DFT results

Calculations on O3-NaScO2 (space group R-3m) with LDA yield an orientationally averaged effective hole mass (harmonic average) of 0.964 m₀.
With WC, we obtain for c-boron nitride (biaxially strained by +1% in the (111) plane) an orientationally averaged effective hole mass (harmonic average) of 0.525 m₀.
Calculations on zinc-blende carborundum (uniaxial strain ε = +2% along [110]) with r2SCAN yield an orientationally averaged effective hole mass (harmonic average) of 0.475 m₀, an elastic strain energy of 5.558 meV atom⁻¹ and a σ (uniaxial, tension positive) of 9.215 GPa. Measurements on unstrained SiC (3C, F-43m) find a hole mass of 0.45 m_e.
Calculations on antifluorite dilithium telluride (space group Fm-3m, no. 225) (uniaxial strain ε = +2.4% along [111]) with LDA yield an orientationally averaged effective hole mass (harmonic average) of 0.456 m₀.